First-principles data

CsRbNa<sub>2</sub>Se<sub>2</sub> [P4mm] by PBEsol -> static dielectric constant 9
MgScZn<sub>2</sub> [Fm-3m] by r2SCAN -> density ρ 4.756 g/cc, average distance from each atom to its closest neighbor 2.831 Å, lattice constant a 6.537 Å, average of the 8 shortest interatomic distances from the Zn site 2.831 Å
rock-salt GaN [Fm-3m], +4.5% biaxial strain in the (110) plane, other dimensions held by r2SCAN -> strain energy E<sub>s</sub> 65.51 meV atom⁻¹, average of the two in-plane principal stresses (tension taken as positive) 22.45 GPa
NbPdGe [P6<sub>3</sub>mc] by PBEsol -> D(E) averaged from about 0.2 eV below to about 0.2 eV above E<sub>F</sub> 0.664 states/eV per atom, Voigt–Reuss–Hill shear modulus 61.05 GPa, polycrystalline Young's modulus (Hill) 164.6 GPa, single-crystal elastic constant C11 297.8 GPa, single-crystal elastic constant C12 175.3 GPa, single-crystal elastic constant C13 128.5 GPa